Simulation summary

At the r2SCAN+rVV10 with HSE06 band edges level, the 1L-WSi2N4/TiSe2 interface (remark: this method failed a lab check: a barrier's change between two contacts, against spectra) shows an electron barrier of 2.29 eV and a hole barrier of 0.399 eV. According to r2SCAN with HSE06 band edges, TiN on InGaP2(001) (remark: this method failed a lab check: a barrier's change between two contacts on one III–V crystal; this method failed a lab check: a barrier's change between two nitrides or other such compounds on Si or Ge) has an electron barrier of 1.06 eV and a hole barrier of 0.677 eV. According to r2SCAN+rVV10 with HSE06 band edges, Fm-3m TiN(100) on I-42m Ag2BaGeS4(001) (remark: this method failed a lab check: a barrier's change between two metals on one substrate) has an electron barrier of 0.0282 eV and a hole barrier of 1.60 eV. At the r2SCAN+rVV10 with HSE06 band edges level, a cubic NbRh3(110) contact to monoclinic ZrSe3(001) (remark: this method failed a lab check: a barrier's change between two metals on one substrate) shows an electron barrier of -0.00718 eV and a hole barrier of 0.954 eV. According to r2SCAN+rVV10 with HSE06 band edges, Pm-3m PrB6(111) on Pnma GeSe(100) (remark: this method failed a lab check: a barrier's change between two metals on one substrate; 4f levels left out) has an electron barrier of 0.617 eV and a hole barrier of 0.714 eV. At the r2SCAN with HSE06 band edges level, WSi2 deposited on Cd2SeTe(001) (remark: this method failed a lab check: a barrier's change between two contacts on one III–V crystal; this method failed a lab check: a barrier's change between two nitrides or other such compounds on Si or Ge) shows an electron barrier of 0.0847 eV and a hole barrier of 1.01 eV. According to r2SCAN+rVV10 with HSE06 band edges, a tetragonal CuAl2(101) contact to hexagonal CdS(11-20), coincidence cell 3 (remark: this method failed a lab check: a barrier's change between two metals on one substrate) has an electron barrier of 0.164 eV and a hole barrier of 2.03 eV. At the r2SCAN+rVV10 with HSE06 band edges level, an orthorhombic NiSi(001) contact to tetragonal CaO2(001) (remark: this method failed a lab check: a barrier's change between two metals on one substrate) shows an electron barrier of 4.29 eV and a hole barrier of 0.822 eV. At the r2SCAN+rVV10 with HSE06 band edges level, Fm-3m HfN(100) on F-43m ScPtSb(100) (remark: this method failed a lab check: a barrier's change between two metals on one substrate) shows an electron barrier of 0.644 eV and a hole barrier of 0.133 eV. According to r2SCAN+rVV10 with HSE06 band edges, a cubic Ag(111) contact to tetragonal Ba2CaWO6(101), coincidence cell 3 (remark: this method failed a lab check: a barrier's change between two metals on one substrate) has an electron barrier of 1.90 eV and a hole barrier of 2.34 eV. According to r2SCAN+rVV10 with HSE06 band edges, monolayer PtTe2 on Rh(111) (remark: the sheet didn't stay whole; this method failed a lab check: a barrier's change between two contacts, against spectra) has an electron barrier of 1.06 eV and a hole barrier of -0.411 eV. At the r2SCAN+rVV10 with HSE06 band edges level, a cubic Mo(110) contact to orthorhombic MoO3(100) (remark: this method failed a lab check: a barrier's change between two metals on one substrate) shows an electron barrier of 0.139 eV and a hole barrier of 3.06 eV. Experimentally, Mo on MoO3 has a Schottky barrier for electrons of 0.19 eV (oxide or sulphide film on metal contact, Schottky emission I-V-T). According to r2SCAN+rVV10 with HSE06 band edges, a cubic ErSb(100) contact to cubic Ge(110), coincidence cell 2 (remark: this method failed a lab check: a barrier's change between two metals on one substrate; 4f levels left out) has an electron barrier of 0.671 eV and a hole barrier of -0.000531 eV. According to r2SCAN+rVV10 with HSE06 band edges, a cubic Ta(100) contact to tetragonal SnO(001) (remark: this method failed a lab check: a barrier's change between two metals on one substrate) has an electron barrier of 0.283 eV and a hole barrier of -0.0409 eV. At the r2SCAN+rVV10 with HSE06 band edges level, P4/mcc NbTe4(111) on R3m MoS2(0001) (remark: this method failed a lab check: a barrier's change between two metals on one substrate) shows an electron barrier of 0.449 eV and a hole barrier of 0.961 eV. According to r2SCAN+rVV10 with HSE06 band edges, a tetragonal NbRu(111) contact to tetragonal PbClF(001), coincidence cell 2 (remark: this method failed a lab check: a barrier's change between two metals on one substrate) has an electron barrier of 0.674 eV and a hole barrier of 3.61 eV.